Simulation summary

Task: estimate the HSE06 result for YScZr₆Cu₄ in Pmm2, #25 (remark: doubtful: it includes the strain energy of another functional's geometry).
Answer: energy per atom referenced to the I4mm atomic arrangement 1.072 meV atom⁻¹